Simulation summary

| formula | space group | case | theory | remark | result |
|---|---|---|---|---|---|
| Fe2Co | Fmmm | (100) surface, 5.6 Å film | GGA-PBEsol | - | surface energy γ 2.93 J m⁻² |
| Ti<sub>8</sub>AlVC<sub>3</sub>N<sub>3</sub> | P3m1, trigonal | - | GGA-PBE | - | average DOS within approximately ±0.4 eV of the Fermi level 0.525 states/eV per atom; E<sub>mix</sub> (ref. Ti<sub>8</sub>Al<sub>2</sub>C<sub>3</sub>N<sub>3</sub> and Ti<sub>8</sub>V<sub>2</sub>C<sub>3</sub>N<sub>3</sub>, both P3m1) 0.516 meV/atom |
| zinc metavanadate (ZnV<sub>2</sub>O<sub>6</sub>) | C2, monoclinic | substitutional Mo on the vanadium site (Mo<sub>V</sub>), site fraction 1/8 | GGA-PBE | - | lattice parameter along the a axis 10.32 Å; b 3.690 Å; c-axis lattice parameter 6.874 Å; mean dopant-site bond length (CN = 2) 1.756 Å; atomic volume change ΔΩ/Ω<sub>0</sub> 1.593 % |
| Zr2HfTiO8 | Immm | neutral Hf-on-Zr antisite, 36-atom cell | GGA-PBEsol | - | theoretical widest DOS gap near the Fermi level E<sub>F</sub> 2.553 eV; theoretical HOMO-LUMO energy gap ΔE<sub>HL</sub> 2.553 eV |
| In<sub>2</sub>BrCl | - | two-dimensional structure | GGA-PBEsol | doubtful | electron affinity χ 2.60 eV |
| chromium copper nitride Cr<sub>3</sub>CuN | Pm-3m, cubic | - | GGA-PBEsol | - | volume per atom 10.5 A^3/atom |
| WTiSe2Te2 | P-6m2 | neutral W-on-Ti antisite, 24-atom cell, from the pure elements | DFT-LDA | doubtful: it includes the strain energy of another functional's geometry | E<sub>form</sub> 1.97 eV |
| intermetallic MgAl<sub>4</sub>(001) surface | C2/m, monoclinic | thickness t = 6.2 Å | AM05 | - | average DOS within approximately ±0.2 eV of the Fermi level 0.454 states/eV per atom |
| TaSi4C5 | P3m1 | neutral Si interstitial, 40-atom cell, from the pure elements | r²SCAN | - | E<sub>form</sub> 3.21 eV |
| lithium bismuthide (Li<sub>3</sub>Bi) | P6<sub>3</sub>/mmc, hexagonal | neutral missing Li atom (v<sub>Li</sub>) (9-fold site), supercell of 24 atoms, under lithium-rich conditions | PET-OMat-S (machine-learned potential) | - | E<sub>form</sub> 1.27 eV |
| TaNb2C3 | Immm | - | rev-vdW-DF2 | - | average DOS within approximately ±0.2 eV of the Fermi level 0.325 states/eV per atom |
| intermetallic IrCuAl<sub>4</sub> | R-3m, rhombohedral | - | GGA-PBE | - | lattice parameter along the a axis 4.131 Å; c-axis lattice parameter 20.36 Å; ρ 6.021 g/cc; mean nearest-neighbor separation 2.530 Å; closest atom–atom distance 2.530 Å |